Calculated properties

Task: estimate the r2SCAN result for FeIrSi (iron iridium silicide) (Pnma).
Answer: ΔH_f -0.41 eV per atom

Task: estimate the r2SCAN result for EuCrTeO6 (P-31c).
Answer: average QTAIM charge of Eu 2.14 e, average QTAIM charge of Cr 1.92 e, average QTAIM charge of Te 3.42 e and average QTAIM charge of O -1.25 e

Q: What does r2SCAN give for BaCaPdSi3 (barium calcium palladium silicide) (Fmmm)?
A: The CIELAB lightness is 67, the redness (a*) is 6, the colour coordinate b* is 0.00 and the chroma (C*_ab) is 6.

Q: What does r²SCAN+rVV10 shifted to the HSE06 gap give for Cs8As2Te (Immm)?
A: The refractive index n_a at 589 nm is 2.85, the b-axis refractive index at 589 nm is 2.67 and the n_c(589 nm) is 3.05.

Task: estimate the r2SCAN result for Ba3CaLa2Cu6O13 (Cm).
Answer: Néel transition temperature 230 K, mean-field transition temperature T_MF 405 K and Curie–Weiss temperature -288 K

Task: estimate the r2SCAN result for intermetallic VPdPt2 (P4/mmm).
Answer: volume per atom 14.7 A^3/atom

Task: estimate the r2SCAN result for intermetallic Ti2Ni4Ga3 (C2/m).
Answer: Fermi-level density of states 0.60 per eV per atom

Q: What does r2SCAN give for intermetallic Ti3PtZn2 (P4mm)?
A: The number of 3d electrons per titanium atom in filled states is 3.0, the E_F-referenced center of mass of the occupied Ti 3d partial DOS is -1.59 eV, the number of 5d electrons per platinum atom in filled states is 9.0, the E_F-referenced center of mass of the occupied Pt 5d partial DOS is -4.06 eV, the number of 3d electrons per zinc atom in filled states is 9.9 and the E_F-referenced center of mass of the occupied Zn 3d partial DOS is -7.44 eV.

Q: What does r2SCAN give for YRhGe (yttrium rhodium germanide) (Pnma)?
A: The E is 157 GPa, the Poisson ratio is 0.29, the density ρ is 7.83 g/cm³, the bulk modulus (K) is 127 GPa, the A_U is 0.40 and the K/G is 2.10.

Task: estimate the r2SCAN result for intermetallic Zr6TaZn5 (Immm).
Answer: R at λ = 450 nm 54 %, R at λ = 550 nm 54 %, R at λ = 633 nm 53 % and R at λ = 650 nm 53 %

Q: What does r²SCAN+U+rVV10 give for Tl6Mn3Br14 (thallium manganese bromide) (P1)?
A: The theoretical energy gap is 0.37 eV.

Q: What does r2SCAN give for LaNi2GaAs (lanthanum nickel gallium arsenide) (P4/nmm)?
A: The number of 5d electrons per lanthanum atom in filled states is 2.3, the E_F-referenced center of mass of the occupied La 5d partial DOS is -2.73 eV, the number of 4f electrons per lanthanum atom in filled states is 0.2, the E_F-referenced center of mass of the occupied La 4f partial DOS is -1.86 eV, the number of 3d electrons per nickel atom in filled states is 8.9 and the E_F-referenced center of mass of the occupied Ni 3d partial DOS is -1.76 eV.